Computed values

Within PET-OMat-S (machine-learned potential), a Cu substitutional on Ag (Cu(Ag)) (site 1 of 2) in CoAg (P3m1) (1 in 18) is found to have a ΔE_sub of -0.16 eV.
A Sn substitutional on As (Sn(As)) in PdAsO4 (I4_1md) (1 in 6) was studied in r2SCAN, where its ΔE_sub equals -2.11 eV.
A Pt substitutional on Co (Pt(Co)) in SrCoRuGe2 (I-4m2) (1 in 5) was studied in GAM, where its ΔE_sub equals -1.55 eV.
Pt substituting for Co in Y2Co2Zn (Immm) (1 in 12) was studied in r2SCAN, where its ΔE_sub equals -3.29 eV.
An Al substitutional on Sn (Al(Sn)) (site 1 of 2) in Mn2FeSn3 (Cmmm) (1 in 18) was studied in MACE-MPA-0 (machine-learned potential), where its ΔE_sub equals 0.28 eV.
A Ga substitutional on Ge (Ga(Ge)) (site 7 of 9) in Sn2Ge9Si (P3m1) (1 in 36) was studied in SevenNet-0 (machine-learned potential), where its ΔE_sub equals -0.05 eV.
Within r2SCAN, a Ga substitutional on Si (Ga(Si)) (site 1 of 2) in Ba2NiSi3 (P-62m) (1 in 18) is found to have a ΔE_sub of 0.20 eV.
Within SG4, a Br substitutional on Te (Br(Te)) (site 1 of 2) in LaYCu2O2Te2 (P4mm) (1 in 8) is found to have a ΔE_sub of 0.45 eV.
A Sr substitutional on K (Sr(K)) (6-fold site) in K4PtP2 (R-3m) (1 in 16) was studied in PBEsol, where its ΔE_sub equals -1.29 eV.
Within PBEsol, a Cl substitutional on Br (Cl(Br)) in KIBr2 (R-3m) (1 in 14) is found to have a ΔE_sub of -0.20 eV.
Within LDA, an Al substitutional on Si (Al(Si)) in Hf2TiSiO8 (I-4m2) (1 in 4) (remark: doubtful: it includes the strain energy of another functional's geometry) is found to have a ΔE_sub of 2.75 eV.
Within HSE06, a Sn substitutional on Ga (Sn(Ga)) (site 2 of 2) in ordered Ga0.375Al0.625P (Amm2) (1 in 6) (remark: doubtful) is found to have a ΔE_sub of 2.14 eV.
A Fe substitutional on Pd (Fe(Pd)) in KNaPdSe2 (Cmc2_1) (1 in 6) was studied in PBEsol (remark: doubtful), where its ΔE_sub equals 1.11 eV.
Within PBEsol, Pd substituting for Co in Co2AlSi2 (P-3m1) (1 in 12) is found to have a ΔE_sub of 0.46 eV.
Within optB88-vdW, an Al substitutional on Ge (Al(Ge)) (site 3 of 3) in Sn3Ge3Se2Te4 (P1) (1 in 6) (remark: doubtful: it includes the strain energy of another functional's geometry) is found to have a ΔE_sub of -0.06 eV.
A Ga substitutional on Au (Ga(Au)) (next to 2 In, 4 Mg and 3 Y) in Mg2Y3Au3In (Cm) (1 in 9) was studied in r2SCAN, where its ΔE_sub equals 0.69 eV.
Within PET-MAD-S 1.6+D3(BJ) (machine-learned potential), Ti substituting for Sc (site 1 of 3) in ScAlN2 (P4mm) (1 in 12) is found to have a ΔE_sub of 0.10 eV.
Ni substituting for Si (4-fold site) in Pt2Si3 (P63/mmc) (1 in 18) was studied in PBEsol, where its ΔE_sub equals 0.48 eV.
A Zr substitutional on Sc (Zr(Sc)) (14-fold site) in Sc4PtCu2Ga (R-3m) (1 in 16) was studied in r2SCAN+SOC (remark: doubtful: it includes the strain energy of another functional's geometry), where its ΔE_sub equals 0.49 eV.
Within SevenNet-l3i5 (machine-learned potential), Fe substituting for Al in Ta2AlC MAX phase (P63/mmc) (1 in 8) is found to have a ΔE_sub of 1.83 eV.
Pd substituting for Ge in alpha-cristobalite GeO2 (P41212) (1 in 8) was studied in HSE06, where its ΔE_sub equals 7.15 eV.
Within r2SCAN+D3(BJ), Ta substituting for Ti in ZrTiSnS6 (P3m1) (1 in 4) is found to have a ΔE_sub of 0.85 eV.
Within MACE-MPA-0 (machine-learned potential), Sb substituting for Zr in a sheet of ZrNbSe4 (1 in 6) is found to have a ΔE_sub of 3.52 eV.
An Al substitutional on Pt (Al(Pt)) in SnPtS3Se (C2/m) (1 in 8) was studied in HSE06, where its ΔE_sub equals -0.26 eV.
A Nb substitutional on Ta (Nb(Ta)) in Ta2MoMn (P4/mmm) (1 in 16) was studied in PBEsol, where its ΔE_sub equals 0.19 eV.
Within HSE06, a Zn substitutional on In (Zn(In)) (site 1 of 2) in ordered In0.75Al0.25P (I-42m) (1 in 12) (remark: doubtful: it includes the strain energy of another functional's geometry) is found to have a ΔE_sub of 1.17 eV.
A Fe substitutional on Mo (Fe(Mo)) in Ta2MoPd (P4/mmm) (1 in 8) was studied in PBEsol, where its ΔE_sub equals 0.66 eV.
Within vdW-DF2, a Sb substitutional on Nb (Sb(Nb)) in monoclinic lanthanum orthoniobate (1 in 4) (remark: doubtful: it includes the strain energy of another functional's geometry) is found to have a ΔE_sub of 6.80 eV.
An In substitutional on Ga (In(Ga)) in orthorhombic perovskite lanthanum gallium oxide (1 in 8) was studied in PBEsol, where its ΔE_sub equals 1.44 eV.
W substituting for Mo in ZrMo2B4 (C2/m) (1 in 10) was studied in r2SCAN, where its ΔE_sub equals 0.18 eV.
Within r2SCAN+D3(BJ), a Cd substitutional on Ge (Cd(Ge)) in chalcopyrite ZGP (I-42d) (1 in 8) is found to have a ΔE_sub of 1.70 eV.
An In substitutional on Hf (In(Hf)) (8-fold site) in Hf3GeO8 (I-42m) (1 in 12) was studied in HSE06 (remark: doubtful: it includes the strain energy of another functional's geometry), where its ΔE_sub equals 9.54 eV.